Computed values

| Crystal | Case | Theory | Remark | ⁷¹Ga C_Q [MHz] | Electric field gradient asymmetry parameter |
|---|---|---|---|---|---|
| amorphous indium gallium zinc oxide with an atomic ratio of In:Ga:Zn = 1:3:6 | Ga atom (bonded to 4 O; 3.67 Å from the defect) at an O vacancy (charge 0; the missing O was bonded to 2 Ga and 2 Zn; nearest metals Ga at 1.5 Å, Zn at 1.6 Å, Zn at 2.3 Å, Ga at 2.7 Å and Ga at 3.5 Å) | DFT-r2SCAN | such values missed their lab check; a learned potential made the glass; the sign means little, as η is near 1 | 16.4 | 0.99 |